First-principles data

Crystal  Symmetry  Functional  Result
La2MgCu3Zn4  P-4m2, no. 115  DFT-r2SCAN  unsigned quadrupole coupling constant (QCC) of Mg 4.65 MHz; highest ν_NQR(Mg) 1.39 MHz
Na2ZnU2(C2O4)6·4H2O  P-1, no. 2  r²SCAN+U  G 20.0 GPa; Young's modulus of elasticity 51.8 GPa; Poisson's ratio (μ) 0.30; volumetric mass density 3.37 g cm⁻³; bulk modulus of elasticity 40.6 GPa; universal anisotropy index A^U 1.7